ordered Na1.5Li0.5ZrSe3 [C2/m] was studied in LAK (remark: doubtful: it includes the strain energy of another functional's geometry), where its energy of mixing ΔE_mix (reference states: Na2ZrSe3 and Li2ZrSe3, both in space group C2/m) equals 3.486 meV per atom.